Computed values

We ran PBEsol on the (100) surface plane of BaZn2AsSb (P4/nmm) (4.8 Å film) and found that its surface energy σ is 0.5 J/m^2.

When Cu2SiO3 (Cmc2_1) is calculated with PBEsol (remark: doubtful: it relaxed to a cell whose proportions differ from the given one's by over 8%), the average electron effective mass is 0.72 m_e.

We ran AM05 on Sr2Ir3CuGa4 (P-4m2) and found that its density of electronic states g(E) within roughly 0.4 eV on either side of the Fermi level is 0.457 states/eV per atom.

We ran PBEsol on the (010) surface plane of Ga5PAs3Sb (Imm2) (4.0 Å film) and found that its ionization potential (IP) is 4.8 eV.

When Ir substituting for Co in NbCoAl5 (P4/mmm) (1 in 4) is calculated with LDA, the density of electronic states g(E) within roughly 0.4 eV on either side of the Fermi level is 0.500 states/eV per atom.

We ran GAM on a neutral O-site vacancy (site 2 of 3) in Ru2O5 (C2/m) (28-atom cell, O-rich) (remark: doubtful: it includes the strain energy of another functional's geometry) and found that its defect formation enthalpy ΔH_f is 1.7 eV.

We ran HSE06 on Si substituting for Ge (site 1 of 2) in Y8Ge5Te (I-4) (1 in 10) and found that its ΔE_sub is 0.4 eV.

We ran r2SCAN+rVV10 on Mn4Rh4Co3IrSi4 (P-43m) and found that its magnetic moment per atom is 1.3 μB per atom.